When SnMnCo2 (Fm-3m, No. 225) is calculated with r2SCAN, the largest atomic moment is 3.41 μB, the magnetisation is 1.15 T, the size of the spin polarisation at Fermi level is 29 % and the lead of parallel spins over the best other order is 100 meV per magnetic atom. Experimentally, it has an ordered moment of 4 μB (L2_1, for Mn). Experimentally, SnMnCo2 (Fm-3m) has a saturation magnetisation of 0.993 T (298 K, effective magnetisation, includes small anisotropy contribution; 100 nm film, ferromagnetic resonance).